DFT results

When the (11-20) surface of HgMg2Se5Zn2 (R3m) (8.3 Å slab) is calculated with HSE03, the electron affinity is 3.86 eV.

We ran PBEsol+D3(BJ) on the (100) surface of In5GaSb6 (C2) (6.8 Å film) and found that its electron affinity is 4.20 eV.

When the (010) surface of As3Ga5PSb (Cm) (6.0 Å slab) is calculated with r²SCAN, the electron affinity is 4.76 eV.

We ran HSE06 on a slab model of the (001) surface of KNaSe2Zn (around 8 Å in thickness, indices relative to the ordered structure's axes, outermost Se exchanged for Te) and found that its electron affinity is 2.50 eV.

We ran LDA on a 2D slab of CaO6S2 and found that its electron affinity is 2.28 eV.

We ran r2SCAN+rVV10 on a 2D slab of As2CaGe2 (R-3m) (1L) and found that its electron affinity is 3.65 eV.

We ran r2SCAN+SOC on the (010) surface of AsB5P2Sb2 (Imm2) (6.8 Å slab) and found that its electron affinity is 4.70 eV.

We ran HSEsol on the (100) surface of Mg3SSe2 (Immm) (5.7 Å film) and found that its electron affinity is 4.03 eV.